When orthorhombic AlPdPt2 (space group Fmmm) is calculated with DFT-r2SCAN, the heat of formation is -0.71 eV/atom.
We ran r²SCAN + spin-orbit coupling on monoclinic Sr2Te3O8 (space group C2/c) and found that its spin splitting ΔEVB is 0.00 meV, its valence-band spin-splitting coefficient α is 0.00 eV Å, its magnitude of the conduction-band spin splitting is 0.00 meV and its CB spin-splitting coefficient α is 0.00 eV Å.
When Ti6BBi2 (space group P-62m) is calculated with DFT-r2SCAN, the Bader volume averaged over Ti sites is 13.0 Å^3, the Bader volume averaged over B sites is 17.0 Å^3 and the Bader volume averaged over Bi sites is 31.2 Å^3.
When hexagonal Zn3Cu2Hf (space group P63/mmc) is calculated with DFT-r2SCAN, the electron occupation of the 5d subshell per hafnium atom is 3.7, the centre of gravity of the occupied Hf 5d states with respect to the Fermi energy is -2.33 eV, the electron occupation of the 3d subshell per copper atom is 9.7, the centre of gravity of the occupied Cu 3d states with respect to the Fermi energy is -3.54 eV, the electron occupation of the 3d subshell per zinc atom is 10 and the centre of gravity of the occupied Zn 3d states with respect to the Fermi energy is -7.57 eV.